DFT results

With SevenNet-0 (machine-learned potential), we obtain for α-SnO [P4/nmm] (remark: doubtful: it includes the strain energy of another functional's geometry) a ΔE relative to Cmc21 of -109.0 meV atom⁻¹.